rev-vdW-DF2 gives the elementary step SiH3Cl* → SiH3* + Cl* on the Ni/Si-terminated NiSi(111) surface precovered by 1.9 acac nm⁻² (1.54 nm² cell, acac: acetylacetonate) (remark: this method missed its lab check on clean surfaces' barriers; the clean surface was searched harder than the layer; getting through the layer probably has a higher barrier; the clean surface's cell may differ in width; it binds differently on the clean surface) a change in apparent activation energy relative to the clean surface, both measured from the gas phase of -0.43 eV.